Computed values

According to hybrid DFT (HSE06), NiErAs in F$\bar{4}$3m (remark: without LO-TO splitting) has a top zone-centre optical mode of 187 1/cm.
According to SevenNet-0 (machine-learned potential), copper silver sulfide (AgCuS) in Cmcm (remark: without LO-TO splitting) has a top zone-centre optical mode of 276 1/cm.
At the PET-OMat-S (machine-learned potential) level, Mg2Pb5S5Se2 in Cm (remark: without LO-TO splitting) shows a top zone-centre optical mode of 253 1/cm.
At the PET-OMat-S+D3(BJ) (machine-learned potential) level, Au$_2$Cs$_4$PSb in Amm2 (remark: without LO-TO splitting) shows a top zone-centre optical mode of 299 1/cm.
At the DFT (PBEsol) level, Sc$_2$TlRbTe$_4$ in P$\bar{6}$m2 (remark: without LO-TO splitting) shows a top zone-centre optical mode of 246 1/cm.
At the DFT (PBEsol) level, Ga4AlInN6 in Cmmm (-1.6% uniaxial strain along [001]) (remark: without LO-TO splitting) shows a top zone-centre optical mode of 725 1/cm.
At the PET-OMat-S (machine-learned potential) level, Pd9InSn2 in P4/mmm (remark: without LO-TO splitting) shows a top zone-centre optical mode of 188 1/cm.
At the rVV10 level, ReTiV$_2$S$_8$ in Pmm2 (remark: without LO-TO splitting) shows a top zone-centre optical mode of 428 1/cm.
At the Stillinger-Weber (force field) level, ZnCd$_5$STe$_5$ in Pmm2 (remark: without LO-TO splitting) shows a top zone-centre optical mode of 355 1/cm.
At the PET-OMat-S (machine-learned potential) level, Sn$_2$MgSe$_2$Te in Fmm2 (remark: without LO-TO splitting) shows a top zone-centre optical mode of 164 1/cm.
According to SevenNet-0 (machine-learned potential), Sn2TeO5 in P-421c (remark: without LO-TO splitting) has a top zone-centre optical mode of 716 1/cm.
At the MEAM (force field) level, CoFe$_3$ in Immm (remark: without LO-TO splitting) shows a top zone-centre optical mode of 306 1/cm.